Simulation summary

When a Ga atom (bonded to 4 O; 2.50 Å from the defect) at interstitial H (charge -1; as H on metal; nearest metals Ga at 1.5 Å, Zn at 2.3 Å, Ga at 2.5 Å, Ga at 2.9 Å and Zn at 3.0 Å) in amorphous InGaZnO4 is calculated with HSE06 on r²SCAN geometries (remark: such values missed their lab check; a learned potential made the glass; the structure isn't a minimum in HSE06; usually not the lowest form at this charge), the ⁷¹Ga quadrupole coupling constant (C_Q) is -24.3 MHz.